Simulation summary

Formula, Case, Method, "Ir 4f7/2 core-level binding energy (CLBE, Fermi-level reference, aligned to one measured peak) [eV]", ΔBE(Ir 4f7/2) vs. the substrate peak [eV]
Ir(111)-(2×2) with 0.25 ML of O in fcc sites, "surface Ir atom (bonded to 9 Ir, and to N of the adsorbate; 1.2 Å below the adsorbate-free surface's top heavy atom) beside intact adsorbed N2H4, coverage = 0.98/nm2", RPBE ΔSCF on r²SCAN+rVV10 geometries, 60.54, -0.26